First-principles data

At the r2SCAN level, NaAgAlF6 (P42nm) shows a net magnetization of 0.0 μ_B/atom.

According to r2SCAN, tetragonal TbSb<sub>2</sub>O<sub>4</sub>Cl (#123) has a cell volume per atom of 16 A^3/atom.

At the r2SCAN level, Mg2InSn2 (P4/mbm) shows a formation energy from the elements of 0.0 eV/atom.

According to r2SCAN, tetragonal Mg<sub>2</sub>CuIn (#139) has an unscreened Drude plasma energy of 7.89 eV, a minimum unscreened ħω_p over polarizations of 7.72 eV, a lowest-energy plasmon of 12.38 eV, a plasmonic quality factor −ε<sub>1</sub>/ε<sub>2</sub> at 633 nm of 1.1, a solar absorptivity of the opaque material of 17 % and a visible light transmittance of a 10 nm film of 19 %.

At the r2SCAN+rVV10 level, rhombohedral CaSn(H<sub>2</sub>PO<sub>2</sub>)<sub>6</sub> (#148) shows a P 3p orbital occupancy per atom of 1.9, a DOS-weighted average of E − E<sub>VBM</sub> over occupied P 3p states of -4.85 eV, an O 2p orbital occupancy per atom of 5.0 and a DOS-weighted average of E − E<sub>VBM</sub> over occupied O 2p states of -2.40 eV.

At the r2SCAN level, rhombohedral Zr<sub>5</sub>Sn<sub>2</sub>C<sub>3</sub> (#166) shows a calculated band gap with SOC of 0.00 eV.

At the r2SCAN level, monoclinic Ba<sub>2</sub>Ir<sub>2</sub>ZnSn<sub>3</sub> (#8) shows a ρλ product along the least favorable axis of 50.3 ×10⁻¹⁶ Ω m².

At the HSE06 level, hexagonal BaPdO<sub>3</sub> (#185) shows a calculated minimum vertical gap between the valence and conduction bands of 3.50 eV and a calculated band gap with SOC of 3.29 eV.

According to r2SCAN, tetragonal La<sub>2</sub>AgZn<sub>3</sub>Al<sub>4</sub> (#115) (remark: metallic, and in good metals electrons carry most of the heat) has an electronic thermal conductivity from the Wiedemann–Franz law at room temperature of 40 W/m·K, a ratio of bulk modulus to shear modulus of 1.62, a speed of sound (longitudinal) of 5.04 km s⁻¹, a transverse speed of sound of 2.93 km s⁻¹, a v<sub>m</sub> of 3.25 km s⁻¹, a Debye temperature T<sub>D</sub> of 355 K and a minimal lattice thermal conductivity (k<sub>min</sub>) of 0.82 W/m·K.

At the r2SCAN+U level, rhombohedral SrCo<sub>2</sub>(AsO<sub>4</sub>)<sub>2</sub> (#148) shows an energy above the convex hull of 19 meV per atom and a crystal density of 5.04 g/cm³.

At the r2SCAN level, orthorhombic Ti<sub>3</sub>InO (#74) shows a net magnetization of 0.0 μ_B/atom.

According to r2SCAN+rVV10, RbLuSe4 (P4/nbm) has a formation energy from the elements of -1.3 eV/atom.